{"formula": "hydrogen-passivated Si(100)-2×1 surface with one H bonded to each dimer Si atom", "case": "reaction Si-H* + SiH2(NHtBu)2 → Si-NHtBu* + SiH3(NHtBu) (ligand's swap with surface hydrogen), 1.18 nm² cell", "xc": "r2SCAN+rVV10", "remark": "so low a frequency is only rough", "lower bound on the transition state's imaginary frequency [cm-1]": 80}
{"formula": "α-cristobalite SiO2(101) with 4.9 single silanols per nm²", "case": "reaction Si-O-H* + SiH3(NiPr2) → Si-O-SiH3* + HNiPr2 (next cycle's ligand exchange; following O-H* + SiCl4 → O-SiCl3* + HCl and then O-SiCl3* + H2O → O-SiCl2(OH)* + HCl and then O-SiCl2(OH)* + H2O → O-SiCl(OH)2* + HCl and then O-SiCl(OH)2* + H2O → O-Si(OH)3* + HCl; the grafted Si is bonded to one O of the surface), 1.63 nm² cell", "xc": "r2SCAN+rVV10", "remark": "the saddle covers only part of the step; so low a frequency is only rough", "lower bound on the transition state's imaginary frequency [cm-1]": 52}